Calculated properties

Crystal, Space group, System, Theory, Remark, Result
cubic IrGaGe, "F-43m, #216", on the lattice of CoGaGe, HISS, -, calculated bandgap 0.0 eV
tetragonal AgCuHgGeSe4, "I-4, #82", -0.5% biaxial strain in the (100) plane, PET-MAD-S 1.6+D3(BJ) (machine-learned potential), without LO-TO splitting, highest optical phonon frequency at Γ 257 cm⁻¹
K5H3F2, C2/m, -, GGA-PBEsol, without LO-TO splitting, highest optical phonon frequency at Γ 738 cm⁻¹
monoclinic SnSTe, "C2/m, #12", "+1.6% biaxial strain in the (100) plane, other dimensions held", HSE, -, electronic density of states near the Fermi level (within about 0.2 eV) 0.097 states/eV per atom